Calculated properties

When an ordered monolayer of the thiol C11H24OS (R-SH → RS* + H*, R = 11-hydroxyundecyl, H* on a surface anion) on HfO₂(1̄11) (monoclinic, clean surface) is calculated with optB88-vdW on rev-vdW-DF2 geometries (remark: this kind of calculation missed its lab check; at one density or more, protons moved, so the layer isn't quite the equation's product), the surface coverage giving the lowest energy per molecule, out of 2.29 and 4.58 is 2.29 molecules/nm².
When an ordered monolayer of the alcohol C8H18O (R-OH → RO* + ½ H2, R = octyl) on bare Cu(111) substrate is calculated with BEEF-vdW on rev-vdW-DF2 geometries (remark: this kind of calculation missed its lab check), the energetically most favorable coverage on a per-molecule basis (out of 3.64, 4.55 and 5.21) is 3.64 molecules/nm².
When an ordered monolayer of the thiol C11H24S (R-SH → RS* + ½ H2, R = undecyl) on bare Co(0001) substrate is calculated with BEEF-vdW on rev-vdW-DF2 geometries (remark: this kind of calculation missed its lab check), the energetically most favorable coverage on a per-molecule basis (out of 3.81, 4.76 and 5.44) is 3.81 molecules/nm².
When an ordered monolayer of the thiol C11H25NS (R-SH → RS* + H*, R = 11-aminoundecyl, H* on a surface anion) on bare α-Al₂O₃(0001) slab is calculated with optB88-vdW on rev-vdW-DF2 geometries (remark: this kind of calculation missed its lab check), the energetically most favorable coverage on a per-molecule basis (out of 2.56, 3.41 and 5.11) is 5.11 molecules/nm².